Calculated properties

r2SCAN's bands fitted to HSE06's (with spin-orbit coupling) predicts that chalcopyrite BeSiAs2 has a HSE06+SOC band gap of the bands used of 1.46 eV.
r²SCAN predicts that the (0001) facet of Ba1 Cs4 I5 [R-3m] has a surface energy per unit area of 0.16 J/m².
r²SCAN predicts that the (1 1 -1) facet of As3 Cd2 Ge2 P1 [C2] has a surface energy per unit area of 0.61 J/m².
GW (G0W0@r2SCAN) gives double perovskite Ba2ScNbO6 [Fm-3m] (start: r²SCAN) a calculated VBM–CBM gap of 4.64 eV.